Computed values

CO adlayer on the Co/Si-terminated CoSi₂(110) surface, 1.21 nm² cell by rev-vdW-DF2 (remark: a forced packing, past saturation) => WF at 11.5 per nm² 6.29 eV, average QTAIM (Bader) charge per adsorbate at 11.5 nm⁻² -0.51 e
MgF⁻ formation by electron attachment to gas-phase MgF₂ with loss of a neutral fluorine atom by r²SCAN-D4//ωB97X-D3(BJ) (remark: not checked against measurements) => thermochemical onset at 0 K 4.64 eV
gaseous WI3, name: tungsten triiodide by ωB97X-D3(BJ) => W Hirshfeld charge 0.21 e, Hirshfeld (stockholder) charge of each I atom -0.07 e, Hirshfeld spin population on the W atom 2.67, Hirshfeld Nα − Nβ for each I atom 0.11
amorphous In-Zn oxide (In:Zn = 1:1), O atom (bonded to 1 In and 3 Zn at 1.90 to 2.17 Å), defect-free, quenched sample 2 by HSE06 on r²SCAN geometries (remark: such values missed their lab check; a learned potential made the glass) => NQCC C_Q for ¹⁷O 4.48 MHz
non-crystalline In-Ga oxide of metal composition In:Ga = 1:5, Ga atom (bonded to 4 O; to 5 O without the defect; 2.17 Å from the defect) at an O vacancy holding one H (charge -1; as H on metal; the missing O was bonded to 3 Ga; nearest metals Ga at 1.8 Å, Ga at 1.9 Å, Ga at 2.2 Å, Ga at 3.3 Å and Ga at 3.9 Å) by LAK on r²SCAN geometries (remark: such values missed their lab check; a learned potential made the glass; metals trap two of the electrons, and in HSE06 such forms are almost never as stable as charge +1) => ⁷¹Ga quadrupolar coupling constant C_Q 11.1 MHz
Ti(OH)₂ + OH dissociation channel of the isolated Ti(OH)₃ molecule by r²SCAN-D4//ωB97X-D3(BJ) (remark: not checked against measurements) => bond dissociation energy (BDE) at 0 K 5.11 eV
β-N₄Si₃ (space group P6₃/m), C-Ge pair (C_Si–Ge_Si), charge 0, atom: Ge with 4 N at 1.82 to 1.85 Å, part of the defect by HSE06 ΔSCF on r²SCAN geometries (remark: such values missed their lab check) => Ge 2p core-level binding energy shift relative to substitutional Ge on the Si site in charge state 0 0.05 eV
Al at the Σ13 (431)[-111] symmetric tilt grain boundary in bcc Mo, substituting for Mo, 3.95 solute atoms per nm² by r²SCAN => minimum Al-Mo distance 2.51 Å, shortest Al-Al contact 2.73 Å, Bader charge qB of the Al impurity 0.96 e, additional expansion perpendicular to the boundary plane vs. the clean boundary -0.06 Å
gas-phase dissociative ionization e⁻ + BH2(SiMe3) → BH(SiMe3) + H⁺ + 2 e⁻ by ωB97M-V//ωB97X-D3(BJ) (remark: not checked against measurements) => thermochemical onset at 0 K 17.76 eV
Si₂₇C₁₈O₄₅H₅₄ model of porous organosilicate glass (SiCOH) with two methyls for every three silicon atoms, one HF molecule, at one cell's bottleneck, centred 2.26 Å from the nearest atom of the undisturbed glass, closest contact H to H 2.10 Å by rev-vdW-DF2 on r²SCAN+rVV10 geometries (remark: not checked against measurements; the glass is a bond-switching model; one of the path's saddles is unconfirmed, so the barrier may be too low; a lower path may be missing) => permeation barrier (highest point on the lowest-barrier path through the glass, relative to the free gas) -0.23 eV, ETS − E_min for diffusion (TS: highest point of the easiest path through the glass, min: lowest-energy site) 0.27 eV
amorphous SiO2 of low density, one CO molecule by transition-state theory on r²SCAN+rVV10 (remark: not checked against measurements; the glass is a bond-switching model; uncertain by an order of magnitude or more; a real film may be far more permeable) => common logarithm of the infinite-dilution permeability in mol m⁻¹ s⁻¹ Pa⁻¹ at T = 25 °C (median of 5 supercells) -13.1, common logarithm of the infinite-dilution permeability in mol m⁻¹ s⁻¹ Pa⁻¹ at T = 200 °C (median of 5 supercells) -13.7, common logarithm of the infinite-dilution permeability in mol m⁻¹ s⁻¹ Pa⁻¹ at T = 400 °C (median of 5 supercells) -13.9, common logarithm of the infinite-dilution permeability in mol m⁻¹ s⁻¹ Pa⁻¹ at T = 900 °C (median of 5 supercells) -13.8
slab model of the monoclinic Hf₀.₅Zr₀.₅O₂ (011) surface (P21/c, free-standing, 6 cation layers), Hf and Zr in alternate planes, bare by one-shot HSE06 on r²SCAN+rVV10 orbitals and geometries (remark: not checked against measurements; the k-mesh can miss a band edge) => average bulk-based EA of the two surfaces 1.59 eV